DFT results

crystal; symmetry; system; functional; remark; result
PtCuAg₂; P4mm; -; DFT (PBEsol); -; "C13 145.6 GPa; C33 179.1 GPa; C44 74.41 GPa; intraband plasma frequency ωp (isotropic average) 6.821 eV; unscreened plasma energy in the basal plane 7.059 eV; bare c-axis plasma frequency ωp,c 6.319 eV"
ordered K₀.₅Na₀.₅ZnAs; P3̄m1; -; PET-OMAD-S+D3(BJ) (machine-learned potential); -; "G_VRH 29.74 GPa; VRH Young's modulus 71.70 GPa; C11 133.7 GPa; C12 39.57 GPa; C13 15.36 GPa; C33 36.58 GPa"
MgGaAlS₃Te; P1; -; N12; -; CBM effective mass 0.31 m_e
CrAlF6; R-3; -; hybrid DFT (HSE06); -; calculated electronic band gap 5.51 eV
YAgTe₂; P3̄m1; -; hybrid DFT (HSE06); without LO-TO splitting; ω_max(Γ) 183 cm-1
TlAuI₂; C2/m; -; mBJ; -; CBM effective mass 0.83 m_e
Na3TeF; Pm-3m; -2.4% biaxial strain in the (001) plane; mBEEF; -; "energy relative to the unstrained structure 5.481 meV per atom; average in-plane stress (tensile positive) -1.614 GPa"
tetragonal PtS; -; -; PET-MAD-S 1.6 (machine-learned potential); -; lowest optical-branch frequency at the BZ center (negative for an imaginary mode) 106.1 cm-1